We ran PBE+D3 on InGa2AlSbAs3 in Cm (remark: doubtful: it includes the strain energy of another functional's geometry) and found that its ΔH_mix relative to InGa2AlSb4 (Cm) and InGa2AlAs4 (Cm) is 18.34 meV/atom.